Calculated properties

rock-salt ZnO (space group Fm-3m, No. 225); HISS; calculated VBM–CBM gap: 3.81 eV; vs expt.: ZnO (P63mc): band gap 3.2 eV (300 K)